adsorbed CF3C(O)2CHC(CF3)O on Ir(111)
functional: r2SCAN+rVV10//rev-vdW-DF2
remark: the same calculation in rev-vdW-DF2 missed its lab check
reaction energy of formation from gaseous H2O, CH4, HF and H2: 9.47 eV

amorphous InGaZnO4 quenched at 270 K/ps, Ga atom (bonded to 5 O; 2.98 Å from the defect) at an O vacancy (charge +2; the missing O was bonded to 1 In and 2 Ga; nearest metals Ga at 2.1 Å, In at 2.2 Å, Ga at 2.4 Å, Zn at 3.0 Å and Ga at 3.0 Å)
functional: DFT-r2SCAN
remark: such values missed their lab check; a learned potential made the glass; includes a lasting rearrangement of the glass
⁷¹Ga quadrupole coupling constant (C_Q): 6.5 MHz
electric field gradient asymmetry parameter: 0.83

an isolated pair of neutral N and Te atoms, lowest electronic state found, relative to the separate atoms
functional: scalar-relativistic r2SCAN
remark: not checked against measurements
V(r = 0.45 Å): 1033.1 eV
V(r = 0.5 Å): 767.0 eV
V(r = 0.6 Å): 435.3 eV
V(r = 0.7 Å): 259.4 eV
V(r = 0.8 Å): 162.1 eV
V(r = 0.9 Å): 104.0 eV

tetragonal AlTi (space group No. 123), O_i, under 1 bar of O2, if no compound forms
functional: RPBE on rescaled r2SCAN geometries
remark: not checked against measurements; run without spin, though r2SCAN would give the crystal moments; beyond the dilute limit, so only a formal value
log₁₀ ceq (dissolved O atoms per host atom, T = 100 °C): 35.9
log₁₀ ceq (dissolved O atoms per host atom, T = 400 °C): 17.8
log₁₀ ceq (dissolved O atoms per host atom, T = 800 °C): 9.5

hexagonal TaSi2 (space group No. 180), In substituting for Si at the (0001) stacking fault, with a shift of 1/6[2-1-10]
functional: RPBE on r2SCAN geometries
remark: not checked against measurements
segregation energy at the site closest to the fault plane (negative = bound): -0.080 eV
segregation energy at the lowest-energy site near the fault (negative = bound): -0.161 eV

aqueous WO2(OH)-OWO2OH + OH⁻ reaction (W–O cleavage, WO3 cluster model), no further explicit waters, etchant at 1 mol/L, hydrolysis
functional: PBE0-D3(BJ)/SMD//B3LYP-D4
remark: this method missed its lab check; the metal has fewer neighbors than in many solids, so may react far more easily than its film; the metal may hold too few waters; with so few waters the separated reactants lie too high, so the etchant seems too reactive; ωB97M-V's barriers on metals are below measured ones; forms with a further bridge, which can be much lower, were left out
ΔG‡ at 25 °C (maximum rise in G from the reactants or any prior minimum): 23.2 kJ/mol
log10 of the reaction rate per bond in 1/s from the Eyring equation at 25 °C with 1 M etchant: 8.7

NiF2 (110), reaction Ni* + 2 F* + HCl(g) → Ni vacancy + NiFCl(g) + HF(g) at a top Ni atom (originally bonded to 5 F), 1.20 nm² cell
functional: HSE06-D3(BJ)//r2SCAN+rVV10
remark: r2SCAN+rVV10 missed its lab check on which materials etch
overall reaction energy per removed atom: 4.57 eV

Mo(110) (clean surface), reaction GaMe3 → GaMe2* + Me* (GaMe3 = trimethylgallium) at a full inhibitor layer of (dimethylamino)trimethylsilane (bound by SiMe3(NMe2) → SiC5H14N* + ½ H2; 2.0 per nm²), less one molecule per cell,, 1.54 nm² cell, gas at 10 Pa
functional: transition-state theory on optB88-vdW//r2SCAN+rVV10
remark: not checked against measurements; from a constrained structure, not a true saddle; the true top may be higher; with estimated vibrations
common logarithm of the net per-site reaction rate in s⁻¹ at 150 °C, competition from other reactions ignored: 4.4
common logarithm of the net per-site reaction rate in s⁻¹ at 250 °C, competition from other reactions ignored: 4.3
common logarithm of the net per-site reaction rate in s⁻¹ at 350 °C, competition from other reactions ignored: 4.3

layered hexagonal (held flat) AlN with Zn on 16.7% of the cation sites and Zr on 16.7% of the cation sites, stress-free, one quasi-random Al32Zn8Zr8N48 cell
functional: DFT (LDA)
remark: not checked against measurements
lattice constant a: 3.369 Å
unit-cell dimension along the c axis: 4.314 Å

the reaction Rh(acac)(CO)* → Rh(acac)* + CO* on Si-terminated MnP-type RhSi(011) (axes b < a < c), acac: acetylacetonate
functional: harmonic transition-state theory on RPBE//rev-vdW-DF2
log10 kf(200 °C) in s⁻¹: 3.3
log10 kf(300 °C) in s⁻¹: 4.9
log10 kf(400 °C) in s⁻¹: 6.0
log10 kb (s⁻¹ per site, unit coverages) at 300 °C: 9.5

aqueous species MoO2(OH)(H2O)3⁺, distorted octahedral, singlet
functional: B3LYP-D4/C-PCM with no outer waters
Mo–O(oxo) bond distance: 1.693 Å
Mo–O(hydroxide) bond distance: 1.879 Å
length of the shortest Mo–OH₂ bond: 2.191 Å
length of the longest molybdenum–water bond: 2.300 Å

Si(001)-(2×1):H surface, apart from the reacting sites, reaction BH2* + H* → BH* + H2(g) (elimination from an adsorbed fragment; the group's H leaves with the other site's H) at neighbouring atoms of two dimers in one row (Ge-BH2 and Ge-H), 2.36 nm² cell
functional: rev-vdW-DF2//r2SCAN+rVV10
remark: not checked against measurements; a lower path may exist; other bonds change too; the surface rearranged as it relaxed
Ea: 2.59 eV